a single Ti adatom at an A step (with a square microfacet) of Re(0001) | r²SCAN+rVV10 (remark: this method missed its lab check on metal adatoms) | adsorption energy at the step's foot, from the free atom (negative if bound): -6.109 eV